[HSE06 hybrid DFT] La2Ir4CuP3 in P-4m2, No. 115, Ca-for-La substitution, 1 of 6 replaced: ΔE_sub = 1.09 eV
[DFT-LDA] TiSnPt2Se8 in P-1, No. 2, Nb-for-Pt substitution, 1 of 4 replaced (remark: doubtful: it includes the strain energy of another functional's geometry): ΔE_sub = -0.32 eV
[r2SCAN+SOC] Sr2MgRh4As3 in C222, No. 21, Ag-for-Rh substitution (site 2 of 3), 1 of 12 replaced (remark: doubtful: it includes the strain energy of another functional's geometry): ΔE_sub = 1.43 eV
[GGA-PBEsol] L11 PtCu, Al-for-Cu substitution, 1 of 16 replaced: ΔE_sub = -1.82 eV
[MACE-MPA-0 (machine-learned potential)] YbBO3 in R-3c, Ga substituting for B, 1 in 8: ΔE_sub = 2.50 eV
[PET-OMat-S (machine-learned potential)] Sc4Rh2CoZn in R-3m, La substituting for Sc (next to 1 Co, 4 Rh, 6 Sc and 3 Zn), 1 in 16: ΔE_sub = 1.16 eV
[GGA-PBEsol] NbMnRu2 in P4/mmm, No. 123, Ti-for-Mn substitution, 1 of 8 replaced: ΔE_sub = -1.38 eV
[r2SCAN+rVV10] YSc2GaN4 in Pm, No. 6, Ti-for-Sc substitution (site 2 of 2), 1 of 8 replaced: ΔE_sub = 1.13 eV
[HSE06 hybrid DFT] Y5Ru2O12 in C2/m, No. 12, Fe-for-Ru substitution, 1 of 4 replaced (remark: doubtful: two programs disagree under PBEsol): ΔE_sub = -0.53 eV
[HSE06 hybrid DFT] MgScCrS4 in Imma, No. 74, Hf-for-Sc substitution, 1 of 4 replaced (remark: doubtful: the run may have ended in a false, metastable or unconverged electronic or spin state): ΔE_sub = 1.43 eV
[r2SCAN+rVV10] 2H-BaNiO3, Fe-for-Ni substitution, 1 of 6 replaced (remark: doubtful: the run may have ended in a false, metastable or unconverged electronic or spin state): ΔE_sub = -1.13 eV
[HSE06 hybrid DFT] BaIrGe3 in I4mm, No. 107, Si-for-Ge substitution (4-fold site), 1 of 15 replaced: ΔE_sub = -0.02 eV
[PET-OMat-S (machine-learned potential)] MnGaGe in P4/nmm, No. 129, Cd-for-Ge substitution, 1 of 8 replaced: ΔE_sub = 0.95 eV
[PET-OMat-S (machine-learned potential)] Ca2Rh3Pt in R-3m, No. 166, Mg-for-Ca substitution, 1 of 8 replaced: ΔE_sub = 0.71 eV
[DFT-LDA] Ge3Si in P3m1, No. 156, N-for-Si substitution (site 1 of 4), 1 of 12 replaced (remark: doubtful: it includes the strain energy of another functional's geometry): ΔE_sub = 1.23 eV
[PET-OMat-S (machine-learned potential)] Ag2SiS3 in Cmc21, No. 36, Ga-for-Si substitution, 1 of 6 replaced: ΔE_sub = 0.17 eV
[r2SCAN+SOC] TiSi3TaC5 in P3m1, No. 156, W-for-Ta substitution, 1 of 4 replaced (remark: doubtful: it includes the strain energy of another functional's geometry): ΔE_sub = 0.93 eV
[PET-MAD-S 1.6 (machine-learned potential)] Ta5CN4 in P-6m2, No. 187, B-for-N substitution (site 2 of 2), 1 of 16 replaced: ΔE_sub = 2.23 eV
[r2SCAN+SOC] YCu2Zn3 in P6/mmm, No. 191, Au-for-Cu substitution, 1 of 12 replaced (remark: doubtful: it includes the strain energy of another functional's geometry): ΔE_sub = -0.61 eV
[SG4] BaLa2ZnO5 in I4/mcm, No. 140, Ca-for-Ba substitution, 1 of 4 replaced (remark: doubtful: it includes the strain energy of another functional's geometry): ΔE_sub = 0.71 eV
[rev-vdW-DF2] epsilon-InSe in P-6m2, Bi substituting for Se (site 1 of 2), 1 in 16: ΔE_sub = 1.86 eV
[HSE06+D3(BJ)] Sb2AsS2 in C2/m, Al substituting for Sb (3-fold site), 1 in 12 (remark: doubtful: it includes the strain energy of another functional's geometry): ΔE_sub = -0.27 eV
[mBEEF] CaCuAs in P31m, Ni substituting for Cu, 1 in 9 (remark: doubtful: it includes the strain energy of another functional's geometry): ΔE_sub = 0.28 eV
[DFT-LDA] LaYSbTe in R3m, No. 160, Bi-for-Sb substitution, 1 of 7 replaced (remark: doubtful: it includes the strain energy of another functional's geometry): ΔE_sub = 0.47 eV
[GGA-PBEsol] BaPdAg in P-6m2, Cd substituting for Ag, 1 in 12: ΔE_sub = -0.37 eV
[r2SCAN+rVV10] Fe2PtNiN in P4/mmm, No. 123, Ru-for-Fe substitution, 1 of 12 replaced (remark: doubtful: it includes the strain energy of another functional's geometry): ΔE_sub = 1.25 eV
[HSE06 hybrid DFT] Co2FeSi in Fm-3m, Na substituting for Co, 1 in 16: ΔE_sub = 4.57 eV
[DFT-LDA] GaPO2S2 in P1, No. 1, As-for-P substitution, 1 of 6 replaced (remark: doubtful: it includes the strain energy of another functional's geometry): ΔE_sub = 2.51 eV
[PET-OMAD-S (machine-learned potential)] TaSiC2 in P-4m2, Nb substituting for Ta, 1 in 8: ΔE_sub = 0.15 eV
[OFR2] Ta3CN2 in P-6m2, No. 187, O-for-C substitution, 1 of 8 replaced (remark: doubtful: it includes the strain energy of another functional's geometry): ΔE_sub = -4.01 eV
[r2SCAN+rVV10] CrMn3S6 in R-3, No. 148, Ti-for-Mn substitution (site 2 of 2), 1 of 9 replaced (remark: doubtful: it includes the strain energy of another functional's geometry): ΔE_sub = -1.96 eV
[WC] InSbTe2 in R3m, No. 160, As-for-Te substitution (site 1 of 2), 1 of 14 replaced (remark: doubtful: it includes the strain energy of another functional's geometry): ΔE_sub = 0.25 eV